First-principles data

PBEsol ΔSCF on r2SCAN+rVV10 geometries gives an N atom (in C8H20HfN2; bonded to 2 C and Hf; one of 2 alike) of the adsorbed product of the step O-Hf(NEt2)3* + H → O-Hf(NEt2)2* + HNEt2 (earlier: Hf(NEt2)4 binds at O-H and loses NEt2 as HNEt2) on low-cristobalite SiO2 (101) facet terminated by single silanols at 4.9/nm² (coverage 0.61 per nm²) (remark: its lab check passed, but had no case like this; the product may have lower forms) a binding energy Eb of the nitrogen 1s level with respect to the vacuum level of the surface without adsorbates (calibrated to one measured line) of 402.79 eV.